First-principles data

Q: What does r2SCAN meta-GGA give for an O atom (bonded to 3 Ga; 3.14 Å from the defect) at an O vacancy (charge +2; the missing O was bonded to 2 Ga and 1 Zn; nearest metals Zn at 2.0 Å, Ga at 2.3 Å, Ga at 2.6 Å, In at 3.0 Å and Ga at 3.7 Å) in non-crystalline In–Ga–Zn oxide with [In]:[Ga]:[Zn] = 1:4:1 (remark: such values missed their lab check; a learned potential made the glass; includes a lasting rearrangement of the glass)?
A: The oxygen-17 quadrupolar coupling C_Q is 4.87 MHz and the η (EFG) is 0.53.

Q: What does LAK on r2SCAN geometries give for an O atom (bonded to 3 Ga; 1.90 Å from the defect) at an O vacancy (charge +2; the missing O was bonded to 3 Ga; nearest metals Ga at 1.5 Å, Ga at 2.0 Å, Ga at 2.8 Å, Ga at 3.0 Å and Ga at 3.4 Å) in amorphous Ga-Zn mixed oxide with a molar Ga-to-Zn ratio of 5:1 (remark: such values missed their lab check; a learned potential made the glass)?
A: The oxygen-17 quadrupolar coupling C_Q is 4.12 MHz.

Q: What does r2SCAN meta-GGA give for an O atom (bonded to 2 In and 1 Zn; to 3 In and 1 Zn without the defect; 3.27 Å from the defect) at interstitial H (charge -1; as a hydroxyl; nearest metals Zn at 2.4 Å, Zn at 2.5 Å, Ga at 2.5 Å, In at 2.8 Å and Ga at 3.0 Å) in non-crystalline In–Ga–Zn oxide with [In]:[Ga]:[Zn] = 2:1:3 (remark: such values missed their lab check; a learned potential made the glass; metals trap two of the electrons, and in HSE06 such forms are almost never as stable as charge +1; includes a lasting rearrangement of the glass)?
A: The oxygen-17 quadrupolar coupling C_Q is 4.05 MHz and the η (EFG) is 0.29.

Q: What does r2SCAN meta-GGA give for an O atom (bonded to 2 In and 2 Ga; 3.57 Å from the defect) at an O vacancy holding one H (charge +1; as H on metal; the missing O was bonded to 2 In and 2 Ga; nearest metals Ga at 2.0 Å, In at 2.0 Å, In at 2.2 Å, Ga at 2.5 Å and Ga at 3.7 Å) in amorphous In-Ga mixed oxide with a molar In-to-Ga ratio of 2:1 (remark: such values missed their lab check; a learned potential made the glass; the sign means little, as η is near 1)?
A: The oxygen-17 quadrupolar coupling C_Q is 3.86 MHz and the η (EFG) is 0.92.

Task: estimate the HSE06 on r2SCAN geometries result for an O atom (bonded to 3 In and 1 Zn; 2.97 Å from the defect) at an O vacancy holding one H (charge +1; as H on metal; the missing O was bonded to 3 In; nearest metals In at 1.9 Å, In at 2.3 Å, In at 2.6 Å, Zn at 3.3 Å and Zn at 3.3 Å) in amorphous In-Zn mixed oxide with a molar In-to-Zn ratio of 1:1 (remark: such values missed their lab check; a learned potential made the glass; includes a lasting rearrangement of the glass).
Answer: oxygen-17 quadrupolar coupling C_Q 1.49 MHz

Task: estimate the LAK on r2SCAN geometries result for an O atom (bonded to 2 Ga and 1 Zn; 3.01 Å from the defect) at an O vacancy holding two H (charge +2; as one H on metal and a hydroxyl; the missing O was bonded to 2 Ga and 1 Zn; nearest metals Zn at 1.7 Å, Ga at 1.8 Å, Ga at 3.0 Å, Ga at 3.1 Å and Ga at 3.6 Å) in amorphous Ga-Zn mixed oxide with a molar Ga-to-Zn ratio of 1:1 (remark: such values missed their lab check; a learned potential made the glass; includes a lasting rearrangement of the glass).
Answer: oxygen-17 quadrupolar coupling C_Q 4.48 MHz

Task: estimate the HSE06 on r2SCAN geometries result for an O atom (bonded to 1 In, 1 Ga and 1 Zn; 3.01 Å from the defect) at an O vacancy with one H 3.9 Å away (charge -1; as H on metal; the missing O was bonded to 1 In, 2 Ga and 1 Zn; the metals nearest to the vacant site are Zn at 1.5 Å, Ga at 1.8 Å, Ga at 2.1 Å, Zn at 2.6 Å and In at 3.6 Å) in non-crystalline In–Ga–Zn oxide with [In]:[Ga]:[Zn] = 2:3:1 (remark: such values missed their lab check; a learned potential made the glass; metals trap two of the electrons, and in HSE06 such forms are almost never as stable as charge +1; the sign means little, as η is near 1).
Answer: oxygen-17 quadrupolar coupling C_Q 4.62 MHz

Q: What does LAK on r2SCAN geometries give for an O atom (bonded to 4 In; 3.71 Å from the defect) at an O vacancy (charge +2; the missing O was bonded to 2 In and 2 Zn; nearest metals Zn at 2.1 Å, In at 2.4 Å, Zn at 2.5 Å, In at 2.7 Å and In at 3.2 Å) in amorphous In-Zn mixed oxide with a molar In-to-Zn ratio of 2:1 (remark: such values missed their lab check; a learned potential made the glass; the sign means little, as η is near 1)?
A: The oxygen-17 quadrupolar coupling C_Q is -1.88 MHz.

Q: What does LAK on r2SCAN geometries give for an O atom (bonded to 3 Ga; 3.65 Å from the defect) at interstitial H (charge -1; as a hydroxyl; nearest metals Ga at 2.5 Å, Ga at 2.6 Å, In at 2.7 Å, In at 3.2 Å and Ga at 3.2 Å) in amorphous In-Ga oxide (In:Ga = 1:2) (remark: such values missed their lab check; a learned potential made the glass; metals trap two of the electrons, and in HSE06 such forms are almost never as stable as charge +1)?
A: The oxygen-17 quadrupolar coupling C_Q is 4.52 MHz.